DFT results

Task: estimate the DFT-HSE06 result for F replacing O (F_O) in anti-CdI2-type Ti2O (1 of 9 replaced).
Answer: substitution energy 2.31 eV

Task: estimate the DFT-HSE06 result for Pt replacing Ga (Pt_Ga) in GaNb2C MAX phase (1 of 8 replaced) (remark: doubtful).
Answer: substitution energy -0.07 eV

Q: What does BEEF-vdW give for Ge replacing C (Ge_C) in Sc2C3N6 [R-3c] (1 of 12 replaced) (remark: doubtful: it includes the strain energy of another functional's geometry)?
A: The substitution energy is 2.95 eV.

Task: estimate the DFT-HSE06 result for Ti replacing Ta (Ti_Ta) (6-fold site) in ZnTa3C2 [P63/mmc] (1 of 24 replaced) (remark: doubtful: it includes the strain energy of another functional's geometry).
Answer: substitution energy -0.76 eV

Task: estimate the MACE-MPA-0 (machine-learned potential) result for Pb replacing Ca (Pb_Ca) (13-fold site) in In2Ca4O [I41/amd] (1 of 16 replaced).
Answer: substitution energy 0.76 eV

Task: estimate the DFT-PBEsol result for Na replacing Si (Na_Si) in sinoite (Si2N2O) (1 of 12 replaced).
Answer: substitution energy 9.70 eV

Q: What does DFT-r2SCAN give for Hg replacing Al (Hg_Al) (site 1 of 2) in Al3Ba2 [P-1] (1 of 18 replaced)?
A: The substitution energy is -0.43 eV.

Q: What does DFT (LDA) give for Hg substituting for Cd (site 5 of 6) in Cd2SSe [Pmm2] (1 in 16) (remark: doubtful: it includes the strain energy of another functional's geometry)?
A: The substitution energy is 0.75 eV.

Q: What does SevenNet-0 (machine-learned potential) give for Br replacing Te (Br_Te) (site 2 of 7) in Ge2Sb4SeTe7 [Pm] (1 of 14 replaced) (remark: doubtful: it includes the strain energy of another functional's geometry)?
A: The substitution energy is -0.62 eV.

Q: What does DFT-PBEsol give for Cu replacing Ni (Cu_Ni) in inverse spinel Fe2NiO4 [Imma] (1 of 4 replaced) (remark: doubtful)?
A: The substitution energy is 0.75 eV.

Task: estimate the DFT-HSE06 result for Nb replacing Hf (Nb_Hf) in InHfMg2 [P4/mmm] (1 of 8 replaced).
Answer: substitution energy 0.48 eV

Task: estimate the DFT-HSE06 result for a substitutional Mg atom (Mg_Ni) in γ-Ni (1 of 27 replaced) (remark: doubtful).
Answer: substitution energy -2.13 eV